DFT results

AuMg5(10-10) surface (space group R32) (9.3 Å thick) was studied in PET-MAD-S 1.6 (machine-learned potential), where its surface energy γ equals 0.71 J/m2. Within DFT (PBE), NbTi5(010) surface (space group Cm) (8.5 Å thick) is found to have a mean NN distance of 2.741 angstrom, a film thickness measured between the outermost atomic centers of 7.303 angstrom and a minimum atomic pair distance r_min of 2.644 angstrom. Within DFT (PBEsol), hexagonal VB2 is found to have an electronic density of states near the Fermi level (within about 0.4 eV) of 0.406 states/eV per atom. Within DFT (r2SCAN), In3GaN4 (space group Cm) is found to have a hole effective mass (harmonic mean over directions) of 0.129 m_0. C substituting for N (site 3 of 4) in Ga3AlN4 (space group P3m1) (1 in 16) was studied in DFT (r2SCAN) (remark: doubtful: it includes the strain energy of another functional's geometry), where its ΔE_sub equals 4.62 eV. RuTiO4(010) surface (space group Cmmm) (13.3 Å thick) was studied in DFT (LDA), where its electronic density of states near the Fermi level (within about 0.2 eV) equals 0.638 states/eV per atom, its spin polarization near E_F equals -11.59 % and its largest local spin magnetic moment μ_spin equals 0.405 μ_B. Within DFT (PBE), substitutional As on the Si site (site 2 of 5) in SnSi5 (space group P3m1) (on 1 of 20 sublattice sites) is found to have a unit cell dimension a of 4.023 angstrom, a length of lattice vector c of 9.813 angstrom, a doped-site bond distance d_avg, averaged over the 4 nearest neighbours of 2.570 angstrom and a relative change in volume per atom of 0.740 %. Within DFT (PBEsol), AlNiCoRu (space group F-43m) is found to have a magnetic moment of 0.49 μB per atom.